Calculated properties

Calculations on defect-spinel aluminum sulfide with r2SCAN meta-GGA (remark: without LO-TO splitting) yield a top optical phonon of 502 cm-1.